Calculated properties

| formula | symmetry | system | method | remark | result |
|---|---|---|---|---|---|
| clean AlN(10-10) | - | C atom (in C4H12NSi; bonded to 3 H and N; one of 2 alike) of reacted SiMe2(NMe2)2 (split into C4H12NSi (on Al and N) and C2H6N (on Al)), at a coverage of 1.08/nm² | r2SCAN ΔSCF on r2SCAN+rVV10 geometries | not checked against measurements; other products may be lower | C 1s binding energy shift relative to C bonded to 3 H and one N in gas-phase SiMe2(NMe2)2 -0.03 eV |
| clean W(110) | - | reaction WF4* → WF3* + F* (further dissociation; following WF6 → WF5* + F* and then WF5* → WF4* + F*; the grafted W is bonded to four W of the surface), surface cell area 1.13 nm² | transition-state theory on r2SCAN+rVV10 | not checked against measurements | log10 of the rate coefficient for crossing the barrier, in s⁻¹, at 100 °C 3.5; log10 of the rate coefficient for crossing the barrier, in s⁻¹, at 200 °C 5.5; log10 of the rate coefficient for crossing the barrier, in s⁻¹, at 300 °C 6.8; log10 of the rate coefficient for crossing the barrier, in s⁻¹, at 400 °C 7.7 |
| an O vacancy with added S near the interface of amorphous HfO2 on amorphous InGaZnO4 | - | 0.8 Å into the amorphous InGaZnO4 from interface 1 | r2SCAN | one site in one model; a nearby site is lower; a lower state of another sort isn't counted; includes a wider rearrangement of the stack; a lower structure may be missing; the passivant doesn't stay bonded at the defect; an unsure charge correction; not checked against measurements | E_b(S) at E_F = E_V of a-InGaZnO4 (vs. free S atom, E_b > 0 means bound) 7.07 eV |
| thermal ALD of ZrSi2 on Si-terminated ZrSi2(021) (axes c < a < b) from Zr(N(CH3)2)3Cp, then SiH3CH3 | - | doses: 10 Pa for 2 s then 100 Pa for 10 s, with 5 s purges | a mean-field microkinetic model on RPBE//rev-vdW-DF2 (worse than guessing on published processes) | this model missed its lab check; the model has no sink for the precursor's carbon, so any that stays limits growth; no growth of ZrSi2, with solid C favoured; that may be false, as this functional puts deposition too far uphill | net Si GPC at 400 °C 0.00 atoms/nm²; net Zr GPC at 400 °C 0.00 atoms/nm² |
| wet-chemical scission of the gallium silicate model compound SiF3–OGa(OH)2(H2O) at its Si–O linkage by F⁻ in aqueous medium | - | associative pathway, 3 additional explicit waters, etchant concentration 1 mol/L | ωB97M-V/C-PCM//B3LYP-D4 | this method missed its lab check; the change with temperature is unreliable; the metal has fewer neighbors than in many solids, so may react far more easily than its film; the metal may hold too few waters; forms with a further bridge, which can be much lower, were left out | common logarithm of the transition-state theory (TST) rate per bond per second in 1 molar etchant at 80 °C 7.5 |
| monoclinic zirconia | P21/c, monoclinic | Au_Zr, charge 0, spin 1/2, about C1 symmetry, nucleus: Zr with 7 O at 2.08 to 2.18 Å, 2.08 Å from the atom with the most spin | r2SCAN on HSE06 geometries | this charge is never the stable one; the isotropic part is numerically unsure by about 3 MHz; the isotropic part lacks core polarization; in a test radical the isotropic part was over 25% off the all-electron value | isotropic component of the ⁹¹Zr hyperfine tensor 13.2 MHz |
| reaction Rh(acac)(cod)(g) + 22 HCOOH(g) → Rh(s) + 35 CO(g) + 41/2 H2(g) + 11 H2O(g) | - | acac: acetylacetonate, cod: 1,5-cyclooctadiene | r2SCAN+rVV10//rev-vdW-DF2 | this method missed its lab check, putting depositions too far uphill | ΔE_elec of reaction 42.74 eV; reaction free energy at 200 °C with each gas at 1 bar 6.89 eV; reaction free energy at 300 °C with each gas at 1 bar 0.71 eV; reaction free energy at 400 °C with each gas at 1 bar -5.48 eV |
| reaction Ni(iPr-amd)2* → Ni(iPr-amd)* + iPr-amd* on Al/Ni-terminated NiAl(110) | - | iPr-amd: N,N'-diisopropylacetamidinate | r2SCAN+rVV10//rev-vdW-DF2 | the same calculation in rev-vdW-DF2 missed its lab check | forward activation barrier from the adsorbed reactant 0.03 eV; energy of the activated complex relative to the reactant in the gas phase -2.19 eV |